Simulation summary

[PBEsol] PdAgSn6 (P-1): volume = 23.9 Å³ per atom
[r2SCAN] orthorhombic FeCoB2 (Amm2, no. 38), (100) in-plane biaxial strain of +3%: net magnetic moment μ = 0.32 μB/atom
[PBEsol] Pt2Ni2AgRu3 (Pmm2) (remark: doubtful: it relaxed to a cell whose proportions differ from the given one's by over 8%): volume = 13.4 Å³ per atom
[MN12-SX] cubic TaPtCoZn (F-43m, no. 216) (remark: not the ground state): computed energy gap = 0.00 eV
[PBEsol] Co3NiCu2 (Amm2): density of states within about 0.2 eV of the Fermi energy = 1.151 states/eV per atom, spin polarization near the Fermi level = -70.19 %, largest atomic spin magnetic moment = 1.697 Bohr magnetons
[PBEsol] rhombohedral Zr4C3P (R-3m, no. 166): density of states within about 0.2 eV of the Fermi energy = 0.172 states/eV per atom, Voigt–Reuss–Hill shear modulus = 145.9 GPa, Hill Young's modulus EH = 354.2 GPa, elastic stiffness coefficient c11 = 389.3 GPa, elastic stiffness coefficient c12 = 107.1 GPa, elastic stiffness coefficient c13 = 123.9 GPa
[BLYP] tetragonal PdNiSn4 (P4/mmm, no. 123): density of states within about 0.2 eV of the Fermi energy = 0.499 states/eV per atom
[HISS] orthorhombic Ru2Ni3Al3Si2 (Amm2, no. 38), (001) in-plane biaxial strain of +2%: density of states within about 0.2 eV of the Fermi energy = 0.172 states/eV per atom, strain energy Es = 12.36 meV/atom, average in-plane stress (tensile positive) = 8.053 GPa
[r2SCAN0] trigonal Cd4Zn4Se7Te (P3m1, no. 156): computed energy gap = 1.71 eV
[r2SCAN] tetragonal PtCu3 (P4/nmm, no. 129), (001) in-plane biaxial strain of +2.4% (remark: doubtful): c = 12.87 Å
[r2SCAN] rhombohedral Al5NPAs3 (R3m, no. 160): orientationally averaged effective hole mass (harmonic average) = 0.301 m_e
[rVV10] NbMn2Te6 (C2/m), -1.6% biaxial strain in the (010) plane: density of states within about 0.2 eV of the Fermi energy = 0.450 states/eV per atom, spin polarization near the Fermi level = -36.55 %, largest atomic spin magnetic moment = 2.491 Bohr magnetons, strain energy Es = 2.991 meV/atom, average in-plane stress (tensile positive) = -1.206 GPa